{"compound": "manganese hafnium zirconium sulfide (Mn₂Hf₂ZrS₈)", "space_group": "C2", "method": "GGA-PBEsol", "net magnetic moment μ [μB/atom]": 0.7}
{"compound": "Nb₂MoCo intermetallic", "space_group": "P4/mmm", "system": "(110) surface plane, 6.7 Å film", "method": "GGA-PBEsol", "net magnetic moment μ [μB/atom]": 0.1}